{"compound": "monoclinic Au2Ag5Ba4", "space_group": "P2/m, No. 10", "method": "r²SCAN", "average QTAIM charge of Ba [e]": 1.27, "average QTAIM charge of Ag [e]": -0.65, "average QTAIM charge of Au [e]": -0.91}